Calculated properties

[r2SCAN] ErPt5Si in P4/mmm: volume = 16.2 Å3/atom
[r2SCAN+rVV10] BiCuP2Te6 in R-3, No. 148: magnetic moment = 0.00 Bohr magnetons per atom